PBEsol run on monoclinic ZrO2 [P21/c], S migration by the interstitial mechanism, path: the lowest for long-range travel within one plane, charge +2 (remark: not checked against measurements) finished: diffusion barrier = 2.50 eV
RPBE run on diffusion of the pair of substitutional Zn and a vacancy on Si sites in bulk MnP-type NiSi (remark: not checked against measurements) finished: migration barrier Em = 1.27 eV